formula  symmetry  system  functional  remark  strain normal to the (0001) plane [%]
B1 Ga1 S2  P6̄m2  under biaxial strain of -2.4% in the (0001) plane  rev-vdW-DF2  -  0.773
w-BN  P63mc  +1.5% biaxial strain in the (0001) plane  DFT-PBE  -  -0.164
Al1 Ga1 In1 O6 Sc1  R3  under biaxial strain of -3% in the (0001) plane  DFT-PBEsol  -  2.674
MgHgSe2  R3m  +0.8% biaxial strain in the (0001) plane  DFT-PBE  -  -0.662
Co1 Mn1 Se2 Zr2  R3m  under biaxial strain of -1% in the (0001) plane  DFT-PBE  -  0.999
B2 Ba1 O6 Zr1  R3̄  under biaxial strain of +1% in the (0001) plane  DFT-PBEsol  -  -1.512
Ca2MgZn3O6  R3  -2% biaxial strain in the (0001) plane  DFT-PBE  -  1.941
C1 In1 Sc1 Ta1  P6₃mc  under biaxial strain of +0.8% in the (0001) plane  DFT-PBEsol  -  -0.389
Pd4Ni3  R-3m  +3% biaxial strain in the (0001) plane  DFT-PBEsol  -  -2.278
Fe1 P1 Se3  R3̄  under biaxial strain of -1% in the (0001) plane  PBE+D3(BJ)  doubtful  1.881
In3GaTe2Se2  P3m1  +1% biaxial strain in the (0001) plane  PBE+D3(BJ)  -  -0.905
Ga2TeSe  P3m1  -1.6% biaxial strain in the (0001) plane  r2SCAN+D3(BJ)  -  0.813
Pt3 Sn2 Zn3  P6̄m2  under biaxial strain of +1.5% in the (0001) plane  DFT-PBEsol  -  -1.300
Ge2SbInTe5  P3m1  +2.4% biaxial strain in the (0001) plane  r2SCAN+rVV10  -  -3.086
Ga1 Ge2 Sb1 Te5  P3m1  under biaxial strain of +2% in the (0001) plane  rev-vdW-DF2  -  -2.404
alpha-gallium arsenate  -  under biaxial strain of +2% in the (0001) plane  DFT-PBE  -  -1.076